DFT results

MnPd2Pb intermetallic (space group Fm-3m) (+1.2% isotropic strain within the (001) plane) was studied in TM, where its net magnetic moment μ equals 1.06 μB per atom.